First-principles data

LiMn3(HSeO3)6(SeO3)2 (space group R-3); r2SCAN+U; calculated least direct gap: 1.77 eV